Simulation summary

r²SCAN, against HSE06's band edges run on orthorhombic LaGaO3 in Pnma, interstitial Mg finished: deepest defect level measured from the nearest band edge = 0.87 eV
rev-vdW-DF2 run on In2SeS in P3m1 finished: volume per atom = 32.7 Å^3/atom
the study of a defect in HSE06 (with r²SCAN's lattice and size correction) run on MgCdGe2P4 in I-4, Cr on Ge's site finished: defect acceptor ionization energy E_A − E_V calculated with HSE06 = 1.04 eV, deepest defect level from the nearest band edge (HSE06) = 1.04 eV
r2SCAN run on Li4Tb3Sn4 in Immm (remark: 4f moments left out) finished: net magnetization = 0.00 μ_B/atom
r2SCAN run on SrCu2As2 in I4/mmm, (116)-oriented surface finished: vacuum work function = 3.81 eV
r2SCAN run on CeFe2Al10 in Cmcm finished: net magnetization = 0.00 μ_B/atom
r²SCAN+U run on Fe4As5O13 in P-1 finished: free energy of adsorption ΔG_ads of OH = 0.78 eV
r²SCAN+rVV10 run on ScAu2Al in Fm-3m finished: bulk modulus B = 134 GPa